Simulation summary

Calculations on B19 AuCd [Pmma] with r²SCAN yield a C11 of 153 GPa, a C12 of 99.0 GPa, a C13 of 80.1 GPa, a C22 of 102 GPa, a C23 of 101 GPa and a C33 of 140 GPa.